Computed values

When a (111)-oriented Y2IrGe surface (#38) is calculated with r²SCAN, the surface energy is 1.18 J/m2.
When a (130)-oriented KCuHfS3 surface (#63) is calculated with r2SCAN+rVV10, the surface energy is 0.58 J/m2.
When a (311)-oriented magnesium scandium sulfide thiospinel surface is calculated with r2SCAN+rVV10, the surface energy is 0.94 J/m2.
When a (100)-oriented barium triselenide surface (#113) is calculated with r²SCAN, the surface energy is 0.38 J/m2.
When a (0001)-oriented layered LiMoO2 surface (#166) is calculated with r²SCAN, the surface energy is 0.10 J/m2.
When the (10-11) surface of K3BrCl2 (P-3m1) is calculated with r²SCAN, the surface energy is 0.23 J/m2.
We ran r²SCAN on a (31-1)-oriented ZrTa3C4 surface (#12) and found that its surface energy is 1.72 J/m2.
When a (100)-oriented magnesium silicide surface (#62) is calculated with r²SCAN, the surface energy is 0.74 J/m2.
When a (10-11)-oriented RhPt surface (#166) is calculated with r²SCAN, the surface energy is 2.30 J/m2.
When a (100)-oriented La32PN31 surface (#99) is calculated with r²SCAN, the surface energy is 0.65 J/m2.
We ran r²SCAN on a (10-10)-oriented 2H-barium manganite surface (#194) and found that its surface energy is 0.66 J/m2.
When a (001)-oriented inverse spinel magnesium orthotitanate surface (#74) is calculated with r²SCAN, the surface energy is 1.11 J/m2.
We ran r²SCAN on a (100)-oriented GdNiSi2 surface (#63) and found that its surface energy is 1.64 J/m2.
When the (0001) surface of Zr5Pb3 (P63/mcm) is calculated with r2SCAN+rVV10, the surface energy is 1.59 J/m2.
When the (10-10) surface of ScS (P63/mmc) is calculated with r²SCAN, the surface energy is 0.97 J/m2.
When a (110)-oriented Ta2V3Si3 surface (#108) is calculated with r²SCAN, the surface energy is 2.85 J/m2.